ωB97M-V/SMD//B3LYP-D4 predicts that the aqueous Si(SiH3)3–Br + H3O⁺ acid hydrolysis reaction (Si–Br cleavage, cluster model of Si following a halogen etch) (explicit solvation by 3 further H2O, 1 mol dm⁻³ etchant, by an associative mechanism) (remark: this method missed its lab check; probably too high, as the hydronium must stay beside the bond) has an E_elec rel. to isolated reactants (INT, adduct) of -20.7 kJ mol⁻¹ and an E_elec(PC) rel. to isolated reactants of -9.3 kJ mol⁻¹.